{"compound": "silicon", "system": "B_Si–Liᵢ pair, charge 0, C3v symmetry, local vibrational mode: the 2nd highest of 2, 2-fold degenerate", "method": "PBEsol at r2SCAN's lattice", "harmonic wavenumber (64-site cell, one k-point) [cm-1]": 580}
{"compound": "model SiOCH: methylated a-SiO₂, 2.8 Si-CH₃ nm⁻², 1.4 OH nm⁻²", "system": "reaction toluidine → C7H8N* + H* (by N-H scission, opening one of the surface's Si-O bonds; toluidine = p-toluidine), supercell area 1.45 nm², p_gas = 10 Pa", "method": "transition-state theory on optB88-vdW//r2SCAN+rVV10", "remark": "r2SCAN+rVV10 missed its lab check on sticking probabilities; one patch of a glass that a learned potential made; the product can fall back, so it assumes a further step that takes 1 s; the slab may have a lower form; with estimated vibrations", "log10 of the net rate per site in s⁻¹, ignoring competing reactions (150 °C)": -18.0, "log10 of the net rate per site in s⁻¹, ignoring competing reactions (250 °C)": -17.3, "log10 of the net rate per site in s⁻¹, ignoring competing reactions (350 °C)": -17.0, "log10 of the net rate per site in s⁻¹, ignoring competing reactions (450 °C)": -16.7}
{"compound": "aqueous speciation reaction [TiO(C₃H₂O₄)(H₂O)₃] + C₃H₄O₄ = [Ti(C₃H₃O₄)₂(OH)₂(H₂O)] + H₂O", "system": "ligand, in any protonation state: malonate", "method": "PBE0-D3(BJ)/SMD//B3LYP-D4 with no outer waters", "remark": "not checked against measurements, and ωB97M-V/SMD's mean absolute error on binding constants is 8.1 log units", "log10 of the equilibrium constant at 25 °C": 2.0}
{"compound": "gaseous SiHClBrI⁺", "system": "doublet, cation of: bromochloroiodosilane", "method": "ωB97X-D3(BJ)", "Br-Si-I angle [degrees]": 83, "Cl-Si-H angle [degrees]": 116, "Cl-Si-I angle [degrees]": 113, "H-Si-I angle [degrees]": 111}
{"compound": "complexation equilibrium [Ni(H₂O)₆]²⁺ + C₇H₅N₂⁻ ⇌ [Ni(C₇H₅N₂)(H₂O)₅]⁺ + H₂O in water", "system": "ligand, in any protonation state: benzimidazole", "method": "ωB97M-V/SMD//B3LYP-D4 with no outer waters", "remark": "this method missed its lab check; the method's mean absolute error on like measurements is 8.1 log units", "log10 of the binding constant at 25 °C": 9.6, "standard Gibbs energy of reaction at 25 °C [kJ/mol]": -54.6}
{"compound": "H-covered AlN(0001) surface", "system": "reaction CH3(g) + H* → CH4(g) (abstraction by a radical) at a surface Al atom, 3/4 ML H, 1.00 nm² supercell", "method": "transition-state theory on RPBE//r2SCAN+rVV10", "remark": "r2SCAN+rVV10 missed its lab check on barriers", "log10 of the rate of crossing the barrier in s⁻¹ (from the gas at 1 Torr, per free site, 1100 °C)": 3.4, "log10 of the rate of crossing the barrier in s⁻¹ (from the gas at 1 Torr, per free site, 1350 °C)": 3.4, "log10 of the rate of crossing the barrier in s⁻¹ (from the gas at 1 Torr, per free site, 1600 °C)": 3.4, "log10 of the rate constant of crossing the barrier in s⁻¹ (from the adsorbed state, 1100 °C)": 11.3, "log10 of the rate constant of crossing the barrier in s⁻¹ (from the adsorbed state, 1350 °C)": 11.5}
{"compound": "m-hafnium oxide", "system": "point defect N_O, at the O site with 4 Hf neighbors (average distance 2.20 Å), spin moment 1 μB in the 0 charge state and 0 μB in the -1 charge state, with the 0 charge state in a metastable structure", "method": "HISS", "remark": "one charge is never the lowest (negative U); the host also self-traps holes; such values missed their lab check", "vertical emission energy if radiative (hole capture at charge -1) [eV]": 0.82, "vertical photoionization energy (hole release from charge 0) [eV]": 3.52}
{"compound": "NMe3 adsorbed on fluorinated α-Al2O3(0001), with 15.3 bridging F per nm²", "system": "associative (non-dissociative) adsorption at 0.73 nm⁻²", "method": "ωB97M-V//r2SCAN+rVV10", "remark": "not checked against measurements", "adsorption energy (negative if bound) [eV]": -0.49}
{"compound": "molybdenum mononitride", "space_group": "Pnma, #62", "system": "point defect Cu_N, chemical potentials bounded by the elemental phases or spontaneous vacancy formation, competing compounds not considered", "method": "optB86b-vdW on r2SCAN geometries", "remark": "not checked against measurements; the perfect host can distort, which makes this less sure", "solution energy (Mo-rich, Cu from bulk Cu) [eV]": 3.47, "solution energy (N-rich, Cu from bulk Cu) [eV]": 4.55}
{"compound": "amorphous In-Ga-Zn oxide (In:Ga:Zn = 2:1:2)", "system": "O atom (bonded to 2 In, 1 Ga and 1 Zn; 3.23 Å from the defect) at an O vacancy holding one H (charge -1; as H on metal; the missing O was bonded to 1 In, 1 Ga and 2 Zn; nearest metals Ga at 1.5 Å, In at 1.9 Å, Zn at 2.2 Å, In at 3.0 Å and In at 3.6 Å)", "method": "LAK on r2SCAN geometries", "remark": "such values missed their lab check; a learned potential made the glass; metals trap two of the electrons, and in HSE06 such forms are almost never as stable as charge +1", "quadrupole coupling C_Q of ¹⁷O [MHz]": 2.96}
{"compound": "Pt(111)/m-HfO₂(010)/Pt(111) stack with an interstitial F", "system": "1.9 Å from the terminating plane of the electrode at interface 1, density per area 9.4×10¹³ cm⁻²", "method": "r²SCAN", "remark": "one site in one model; only its sign was checked against measurements", "shift of the electron barrier (positive if the effective work function rises) [eV]": 0.08}
{"compound": "amorphous In-Ga-Zn oxide (In:Ga:Zn = 4:2:3)", "system": "In atom (neighbours O at 2.15, 2.17, 2.27, 2.28 and 2.31 Å; H at 1.80 Å; nearest metal In at 3.04 Å; 1.8 Å from the defect) at interstitial H (charge -1; as H on metal; nearest metals In at 1.8 Å, Zn at 2.3 Å, In at 2.8 Å, Zn at 3.0 Å and Zn at 3.1 Å)", "method": "r²SCAN", "remark": "such values missed their lab check, which had only other elements; a learned potential made the glass; usually not the lowest form at this charge; the sign means little, as η is near 1", "quadrupole coupling C_Q of ¹¹⁵In [MHz]": 230, "field-gradient asymmetry η": 0.90}
{"compound": "aqueous-phase reaction of F⁻ with Si(GeH₃)₂(SiH₃)-H (SiGe cluster model) that breaks the Si-H bond", "system": "3 added explicit waters, c(etchant) = 1 mol/L, along the associative path", "method": "B3LYP-D4/C-PCM", "remark": "this method missed its lab check", "Gibbs energy rise at 25 °C (between the two points that set ωB97M-V's barrier) [kJ/mol]": 136.6}
{"compound": "β-gallium oxide", "space_group": "C2/m, #12", "system": "diffusion of interstitial Ge, path: the lowest for long-range travel along one line, charge +2", "method": "HSE06", "remark": "not checked against measurements", "migration barrier [eV]": 0.88}
{"compound": "AlCu₃", "space_group": "Pmmn, #59", "system": "point defect Alᵢ, true (non-split) interstitial in an open site, lowest found of this kind, a shorter than b", "method": "r2SCAN + dilute-defect thermodynamics", "remark": "not checked against measurements", "effective (Arrhenius) formation energy at 300 °C (stoichiometric crystal) [eV]": 3.84, "effective (Arrhenius) formation energy at 300 °C (0.2 at.% excess Al) [eV]": 3.58, "effective (Arrhenius) formation energy at 300 °C (0.2 at.% excess Cu) [eV]": 4.11}
{"compound": "r-TiO₂ (rutile phase)", "system": "-1% biaxially strained (110) film, Imma structure", "method": "r2SCAN+rVV10", "remark": "not checked against measurements", "mean bond length of Ti [Å]": 1.942, "shortest bond of Ti [Å]": 1.900, "effective coordination number of Ti": 5.9, "largest displacement of Ti from its ideal site [Å]": 0.08, "largest displacement of O from its ideal site [Å]": 0.01}
{"compound": "amorphous InGaZnO4", "system": "O atom (bonded to 3 Ga; 2.43 Å from the defect) at interstitial H (charge -1; as a hydroxyl; nearest metals In at 2.5 Å, Ga at 2.6 Å, Ga at 2.7 Å, In at 2.8 Å and Ga at 2.9 Å)", "method": "r²SCAN", "remark": "not checked against measurements; a learned potential made the glass; metals trap two of the electrons, and in HSE06 such forms are almost never as stable as charge +1; without the cell's charged background, about 0.2 eV higher per unit of positive charge; with the core hole its sign may differ", "initial-state O 1s binding-energy shift (relative to its element's mean in the defect-free film) [eV]": 0.27, "initial-state O 1s binding-energy shift (relative to the same atom without the defect) [eV]": 0.22}
{"compound": "the gas-phase reaction Si(nPr)F3 → SiHF3 + propene", "method": "transition-state theory on ωB97M(2)//PBE0-D3(BJ)", "remark": "not checked against measurements", "log10 of the high-pressure rate constant in s⁻¹ (200 °C)": -24.2, "log10 of the high-pressure rate constant in s⁻¹ (300 °C)": -17.6, "log10 of the high-pressure rate constant in s⁻¹ (400 °C)": -13.0}
{"compound": "the gas-phase dissociation PH2Br⁺ → PHBr⁺ + H", "method": "ωB97M-V//ωB97X-D3(BJ)", "remark": "not checked against measurements", "dissociation energy at 0 K [eV]": 2.57}
{"compound": "lanthanum-doped zinc blende GaN, 16.7 at.% on the cation sublattice", "system": "stress-free, Ga₄₀La₈N₄₈ SQS supercell, one configuration", "method": "r2SCAN+rVV10", "effective coordination number of Ga": 4.0, "mean bond length of Ga [Å]": 1.965, "effective coordination number of La": 4.0, "mean bond length of La [Å]": 2.343, "effective coordination number of N": 3.6, "mean bond length of N [Å]": 1.978}
{"compound": "Ru", "space_group": "P63/mmc", "system": "under a constant hydrostatic pressure of 8 GPa, in tension along [2-1-10], other stresses relaxed, stress and strain counted from the hydrostatic state", "method": "RPBE", "true tensile stress (at 13.8% tensile strain) [GPa]": 29.8, "true tensile stress (at 15% tensile strain) [GPa]": 28.1}
{"compound": "monoclinic (P21/c) ZrO2 with Gd on 6.25% of the cation sites and compensating vacancies on 1.56% of the O sites", "system": "clamped to the polar phase's (001) plane at -3% biaxial strain, in its own lowest orientation, one quasi-random Zr30Gd2O63 cell", "method": "LDA", "remark": "not checked against measurements; the monoclinic phase is strongly distorted", "shortest edge of the pseudocubic cell [Å]": 4.891, "middle edge of the pseudocubic cell [Å]": 5.059, "longest edge of the pseudocubic cell [Å]": 5.415}
{"compound": "4H-silicon carbide", "system": "O_C–O_C pair, 4H polytype, charge 0, C1 symmetry, local vibrational mode: the 2nd highest of 2, in a phonon gap", "method": "RPBE at r2SCAN's lattice", "remark": "its lab check passed, but had no case like this", "harmonic wavenumber [cm-1]": 658}
{"compound": "gas-phase reaction SnCl3(iPr-amd) → SnCl3 + iPr-amd", "system": "iPr-amd: N,N'-diisopropylacetamidinato", "method": "CCSD(T)//PBE0-D3(BJ)", "remark": "not checked against measurements", "bond dissociation enthalpy at 298 K [kJ/mol]": 337.8}
{"compound": "elementary step NH₂* + * → NH* + H* on W(110)", "method": "harmonic transition-state theory on optB88-vdW//rev-vdW-DF2", "remark": "the same calculation in rev-vdW-DF2 missed its lab check on barriers", "log10 of the forward rate constant in s⁻¹ (200 °C)": 8.1, "log10 of the forward rate constant in s⁻¹ (300 °C)": 9.0, "log10 of the forward rate constant in s⁻¹ (400 °C)": 9.7, "log10 of the backward rate constant in s⁻¹ (300 °C, per site at unit coverages)": -0.3}
{"compound": "the gas-phase dissociative ionization e⁻ + Si(OEt) → Si + OEt⁺ (rearranged) + 2 e⁻", "method": "r2SCAN-D4//ωB97X-D3(BJ)", "remark": "not checked against measurements", "thermochemical threshold energy at 0 K [eV]": 10.80}
{"compound": "AlH2Br adsorbed on Al/Sc-terminated Al3Sc(111)", "method": "r2SCAN+rVV10//rev-vdW-DF2", "remark": "the same calculation in rev-vdW-DF2 missed its lab check; some starts fell apart, so it may be short-lived", "adsorption energy (negative if bound) [eV]": -1.92, "formation energy (against Al(s), HBr(g) and H2(g)) [eV]": -2.02}
{"compound": "otherwise clean Si(001)-2×1", "system": "reaction Br* + H* → HBr(g) (recombinative desorption) at neighbouring atoms of two dimers in one row (Ge-Br and Ge-H), 2.36 nm² cell", "method": "RPBE//r2SCAN+rVV10", "remark": "not checked against measurements; a state with two lone dangling bonds may have a lower, spin-polarized form", "reaction energy (to the separated products) [eV]": 1.18}
{"compound": "aqueous species In(NH₃)(H₂O)₅³⁺", "system": "octahedral structure, 2S + 1 = 1", "method": "B3LYP-D4/C-PCM with no outer waters", "O-H bond length of the most positive H [Å]": 0.974, "zero-point energy [kJ/mol]": 425.0, "coordination number of In": 6}
{"compound": "amorphous In-Ga oxide (In:Ga = 1:5)", "system": "O vacancy (charge +1; the missing O was bonded to 1 In and 2 Ga; nearest metals Ga at 1.5 Å, Ga at 2.5 Å, In at 2.6 Å, In at 3.4 Å and Ga at 3.6 Å)", "method": "HSE06", "remark": "not checked against measurements; a learned potential made the glass", "energy relative to the mean of the two neighbouring charge states (positive if this form is never stable) [eV]": 1.72}
{"compound": "an adatom of Bi on free-standing monolayer 2H-WS2", "method": "rev-vdW-DF2", "remark": "not checked against measurements", "formation energy when neutral (from solid Bi) [eV]": 2.45}
{"compound": "aqueous cleavage of the P-O bond of [P(O)(OH)2-OP(O)2(OH)]⁻ by water", "system": "direct pathway with no adduct intermediate, in pure water, 3 extra water molecules treated explicitly", "method": "ωB97M-V/C-PCM//B3LYP-D4", "remark": "this method missed its lab check", "Gibbs energy of the reactant complex relative to the separated reactants (25 °C) [kJ/mol]": -18.2, "Gibbs energy of the transition state relative to the separated reactants (P-O forms and P-O breaks, 25 °C) [kJ/mol]": 112.2, "Gibbs energy of the product complex relative to the separated reactants (25 °C) [kJ/mol]": -41.1}